We ran transition-state theory on optB88-vdW//r2SCAN+rVV10 on the reaction O-H* + HfCpCl3 → O-HfCl3* + CpH (HfCpCl3 = trichloro(cyclopentadienyl)hafnium) at a full inhibitor layer of acetic acid (bound by AcOH + OH* → C2H3O2* + H2O; 3.4 per nm²), less one molecule per cell, on a-SiO2 with a surface OH coverage of 4.1 per nm² (in-plane cell area 1.45 nm², pressure of the gas 10 Pa) (remark: not checked against measurements; one patch of a glass that a learned potential made; the slab has a lower form; with estimated vibrations) and found that its log10 of the surface reaction rate constant relative to the adsorbed state, k in s⁻¹, T = 250 °C is -0.9.

We ran transition-state theory on HSE06-D3(BJ)//r2SCAN+rVV10 on the reaction Ru(tmm)(CO)3 → Ru(tmm)(CO)2* + CO (Ru(tmm)(CO)3 = tricarbonyl(trimethylenemethane)ruthenium) at a full inhibitor layer of 1,2,4-triazole (bound by triazole + NH2* → C2H2N3* + NH3; 3.4 per nm²) on a-Si3N4 with 4.3 NH2/nm² and 4.3 NH/nm² (in-plane cell area 1.16 nm², pressure of the gas 10 Pa) (remark: not checked against measurements; a higher saddle may lie on the way; its edge-sharing tetrahedra may be unusually reactive; one patch of a glass that a learned potential made; the slab has a lower form; with estimated vibrations) and found that its log10 of the surface reaction rate constant relative to the adsorbed state, k in s⁻¹, T = 250 °C is -5.8.

When the reaction O-[C3H9Si]* + WCl5 → O-WCl4* + [C3H9Si]Cl at a full inhibitor layer of (dimethylamino)trimethylsilane (bound by SiMe3(NMe2) + H* → SiC3H9* + C2H7N; 2.7 per nm²), less one molecule per cell, on a-Al2O3 with a surface OH coverage of 7.2 per nm² (in-plane cell area 1.11 nm², pressure of the gas 10 Pa) is calculated with transition-state theory on optB88-vdW//r2SCAN+rVV10 (remark: not checked against measurements; one patch of a glass that a learned potential made; the slab has a lower form; with estimated vibrations), the log10 of the surface reaction rate constant relative to the adsorbed state, k in s⁻¹, T = 400 °C is 1.4.

We ran transition-state theory on optB88-vdW//r2SCAN+rVV10 on the reaction Mo(CO)6 → Mo(CO)5* + CO* at a full inhibitor layer of benzenethiol (bound by PhSH → C6H5* + S* + ½ H2; 2.0 per nm²) on bare tungsten(110) (in-plane cell area 1.48 nm², pressure of the gas 10 Pa) (remark: not checked against measurements; with estimated vibrations) and found that its log10 of the surface reaction rate constant relative to the adsorbed state, k in s⁻¹, T = 250 °C is 1.6.

We ran transition-state theory on ωB97M-V//r2SCAN+rVV10 on the reaction O-H* + HfCp2Me2 → O-Hf(C5H5)2Me* + CH4 (HfCp2Me2 = bis(cyclopentadienyl)dimethylhafnium) at a full inhibitor layer of acetylacetone (enol) (bound by Hacac + OH* → C5H7O2* + H2O; 3.3 per nm²), less one molecule per cell, on a-HfO2 with a surface OH coverage of 6.7 per nm² (in-plane cell area 1.19 nm², pressure of the gas 10 Pa) (remark: not checked against measurements; a higher saddle may lie on the way; a spectator ligand has slipped on or left its metal; an unconfirmed saddle; one patch of a glass that a learned potential made; with estimated vibrations) and found that its log10 of the surface reaction rate constant relative to the adsorbed state, k in s⁻¹, T = 250 °C is -13.0.

When the reaction MoO2Br2 → MoOBr2* + O* on bare ruthenium(0001) (in-plane cell area 1.01 nm², pressure of the gas 10 Pa) is calculated with transition-state theory on optB88-vdW//r2SCAN+rVV10 (remark: r2SCAN+rVV10 missed its lab check on sticking probabilities; a higher saddle may lie on the way; a lower path may exist; a structure isn't fully relaxed; the adsorbed molecule has a nearly broken bond; with estimated vibrations), the log10 of the surface reaction rate constant relative to the adsorbed state, k in s⁻¹, T = 250 °C is -0.4.